First-principles data

- Ga dangling bond (backed by three N) with added NH2 near the interface of HfO2 on GaN(0001), distance from interface 1 0.7 Å, within GaN, (0001) Ga-face in contact with HfO₂: r2SCAN meta-GGA (remark: one site in one model; one charge is only metastable; a lower structure may be missing; the passivant also bonds to other atoms; its depth differs with its charge; the same calculation in HSE06 missed its lab check) transition level above valence band of GaN (+1/0) -0.27 eV
- N vacancy near the SiO₂/polar-GaN interfaces, in GaN, 0.7 Å from interface 2 (GaN (0001̄), N face, against SiO₂), 3 Ga + 1 Si neighbours: HSE06 hybrid DFT (remark: one site in one model; a metastable level; the defect moves or rebonds away from this site; this method missed its lab check) transition level above valence band of GaN (+2/+1) 0.30 eV, transition level below conduction band of GaN (+2/+1) 2.91 eV, transition level above valence band of amorphous SiO2 (+2/+1) 1.36 eV, transition level below conduction band of amorphous SiO2 (+2/+1) 6.11 eV
- V_N–2H complex near the interface of Si₃N₄ on the polar GaN faces, N-face (0001̄) GaN/a-Si₃N₄ interface 2, 1.4 Å into the Si₃N₄: HISS (remark: one site in one model; the passivant doesn't stay bonded at the defect; the same calculation in HSE06 missed its lab check) transition level above valence band of GaN (+3/+1) 1.98 eV
- (V_O + 2H) defect near the interface of Al₂O₃ with the GaN(0001) substrate, Ga-face (0001) GaN/a-Al₂O₃ interface 1, 1.1 Å into the Al₂O₃: TASK (remark: one site in one model; a metastable level in HSE06; the same calculation in HSE06 missed its lab check) transition level above valence band of GaN (+2/+1) 2.80 eV, transition level above valence band of GaN (+1/0) 0.82 eV
- an N vacancy with added 2 H near the interface of Al2SiO5 on GaN(0001), 1.5 Å into the GaN from interface 1, the Ga face, (0001), of GaN against Al2SiO5: HISS (remark: one site in one model; a metastable level in HSE06; the passivant doesn't stay bonded at the defect; the defect moves or rebonds away from this site; includes a wider rearrangement of the stack; the same calculation in HSE06 missed its lab check) transition level above valence band of GaN (+4/+3) 1.38 eV